| crystal | system | method | remark | core-level O 1s binding energy (from the vacuum level of the adsorbate-free surface, calibrated to one measured line) [eV] | core-level O 1s binding-energy shift (relative to the substrate's own line) [eV] |
|---|---|---|---|---|---|
| amorphous SiO2 with 4.1 OH per nm² | surface O atom (bonded to Si, and to Si of the adsorbate; 0.5 Å below the adsorbate-free surface's top heavy atom) beside the adsorbed product of the step O-H* + SiH3(NSi2H6) → O-SiH2(NSi2H6)* + H2, coverage 0.69 per nm² | HSE06 ΔSCF on r²SCAN+rVV10 geometries | its lab check passed, but had no case like this; one small patch, and a learned potential made the glass; the surface is metastable, as it has a lower form; the product may have lower forms | 537.94 | -0.23 |